Calculated properties

Within DFT (LDA), CoV<sub>2</sub>S<sub>2</sub>Se<sub>2</sub> (Cm) (+1% (001) biaxial strain) is found to have a D(E) averaged from about 0.2 eV below to about 0.2 eV above E<sub>F</sub> of 0.685 states/eV per atom, a strain-induced change in total energy of 2.243 meV/atom and an avg. in-plane stress (+ = tension) of 2.479 GPa.
Within DFT-r2SCAN, TiHfCN (R3m) (+3% uniaxial strain along [0001], other dimensions held) is found to have a D(E) averaged from about 0.2 eV below to about 0.2 eV above E<sub>F</sub> of 0.307 states/eV per atom, a ⟨v<sub>F</sub>⟩ of 6.585 10⁵ m/s, a strain-induced change in total energy of 15.15 meV/atom and an applied uniaxial stress (σ > 0 for tension) of 14.48 GPa.
cubic ScN (uniaxial strain ε = -2.4% along [110]) was studied in DFT-PBE, where its D(E) averaged from about 0.2 eV below to about 0.2 eV above E<sub>F</sub> equals 0.025 states/eV per atom, its strain-induced change in total energy equals 8.341 meV/atom and its applied uniaxial stress (σ > 0 for tension) equals -9.587 GPa.
Within DFT-PBE, V3PdCu3Mg (P4mm) (on the lattice of V3PdCu3Zn) is found to have a D(E) averaged from about 0.2 eV below to about 0.2 eV above E<sub>F</sub> of 0.580 states/eV per atom.
Within DFT (LDA), Hf<sub>4</sub>Al<sub>2</sub>CN (P-3m1) is found to have a D(E) averaged from about 0.2 eV below to about 0.2 eV above E<sub>F</sub> of 0.346 states/eV per atom.
fluorite-type CoSi<sub>2</sub> (Fm-3m) was studied in DFT (LDA), where its D(E) averaged from about 0.2 eV below to about 0.2 eV above E<sub>F</sub> equals 0.342 states/eV per atom and its ⟨v<sub>F</sub>⟩ equals 7.532 10⁵ m/s.
Within DFT-PBE, L10 NiCu (remark: doubtful) is found to have a D(E) averaged from about 0.2 eV below to about 0.2 eV above E<sub>F</sub> of 1.209 states/eV per atom.
Within DFT-PBE, NbVN<sub>2</sub> (Pmm2) (-0.8% (001) biaxial strain) is found to have a D(E) averaged from about 0.2 eV below to about 0.2 eV above E<sub>F</sub> of 0.140 states/eV per atom, a strain-induced change in total energy of 2.892 meV/atom and an avg. in-plane stress (+ = tension) of -5.935 GPa.
Within DFT-PBE, HfNbN2 (P-6m2) (at 5 GPa) is found to have a D(E) averaged from about 0.2 eV below to about 0.2 eV above E<sub>F</sub> of 0.342 states/eV per atom and a ⟨v<sub>F</sub>⟩ of 4.608 10⁵ m/s.
PdAu (R-3m) (+2.4% (10-10) biaxial strain) was studied in DFT-PBE, where its D(E) averaged from about 0.2 eV below to about 0.2 eV above E<sub>F</sub> equals 0.679 states/eV per atom, its ⟨v<sub>F</sub>⟩ equals 4.957 10⁵ m/s, its strain-induced change in total energy equals 10.14 meV/atom and its avg. in-plane stress (+ = tension) equals 4.189 GPa.
CoCu<sub>2</sub>Al<sub>2</sub> (R3m) (+2% (0001) biaxial strain) was studied in MS2, where its D(E) averaged from about 0.2 eV below to about 0.2 eV above E<sub>F</sub> equals 0.530 states/eV per atom, its electron spin polarization in an energy window around E<sub>F</sub> equals -26.88 % and its largest local spin magnetic moment μ<sub>spin</sub> equals 1.596 μB.
Hf<sub>2</sub>TaC<sub>3</sub> (P-3m1) was studied in DFT-PBEsol, where its D(E) averaged from about 0.2 eV below to about 0.2 eV above E<sub>F</sub> equals 0.231 states/eV per atom, its Drude plasma energy ħω_p averaged over directions equals 5.164 eV, its basal-plane Drude plasma energy ħω_p equals 5.182 eV, its ω<sub>p</sub> ∥ c equals 5.128 eV, its ρ<sub>0λ</sub> averaged over transport directions equals 13.49 10⁻¹⁶ Ω m² and its basal-plane ρλ equals 13.37 10⁻¹⁶ Ω m².